Simulation summary

Within transition-state theory on optB88-vdW//r2SCAN+rVV10, the reaction Ru(tmm)(CO)3 → Ru(tmm)(CO)2* + CO (Ru(tmm)(CO)3 = tricarbonyl(trimethylenemethane)ruthenium) at a full inhibitor layer of 1,2,4-triazole (bound by triazole + OH* → C2H2N3* + H2O; 3.4 per nm²), less one molecule per cell, on amorphous SiO2 surface bearing 4.1 OH groups per nm² (supercell area 1.45 nm², p_gas = 10 Pa) (remark: not checked against measurements; one patch of a glass that a learned potential made; the slab has a lower form; with estimated vibrations) is found to have a log10 of the rate constant of the reaction from the adsorbed state in s⁻¹ (250 °C) of -5.8.
Within transition-state theory on optB88-vdW//r2SCAN+rVV10, the reaction MoCl5 → MoCl4* + Cl* at a full inhibitor layer of butylamine (bound by BuNH2 → C4H10N* + ½ H2; 6.1 per nm²), less one molecule per cell, on clean W(110) surface (supercell area 1.48 nm², p_gas = 10 Pa) (remark: not checked against measurements; from a constrained structure, not a true saddle; other bonds change too; the adsorbed precursor is ionized, so this holds only at about one per cell; the inhibitors move aside, over an unknown barrier; the top may be a constrained point on the way into the layer; with estimated vibrations) is found to have a log10 of the rate constant of the reaction from the adsorbed state in s⁻¹ (400 °C) of 3.5.
Within transition-state theory on rev-vdW-DF2//r2SCAN+rVV10, the reaction CoCp(CO)2 → CoC7H5O2* (in which the surface's Si-N bond parts; CoCp(CO)2 = dicarbonyl(cyclopentadienyl)cobalt) on amorphous Si3N4 with 4.3 NH2 and 4.3 NH per nm² (1.16 nm² cell, gas at 10 Pa) (remark: this method missed its lab check on sticking probabilities; its edge-sharing tetrahedra may be unusually reactive; one patch of a glass that a learned potential made; the slab has a lower form; with estimated vibrations) is found to have a log10 of the rate constant of the reaction from the adsorbed state in s⁻¹ (250 °C) of -2.8.
The reaction O-H* + Hf(NMe2)4 → O-Hf(NMe2)3* + HNMe2 (Hf(NMe2)4 = tetrakis(dimethylamido)hafnium) at a full inhibitor layer of bis(dimethylamino)dimethylsilane (bound by SiMe2(NMe2)2 + H* → SiC4H12N* + C2H7N; 2.3 per nm²) on hydroxylated monoclinic ZrO2(-111) with 4.5 bridging OH nm⁻² (supercell area 1.33 nm², p_gas = 10 Pa) was studied in transition-state theory on rev-vdW-DF2//r2SCAN+rVV10 (remark: not checked against measurements; from a constrained structure, not a true saddle; the reference layer relaxed to a lower form; with estimated vibrations), where its log10 of the rate constant of the reaction from the adsorbed state in s⁻¹ (250 °C) equals -46.9.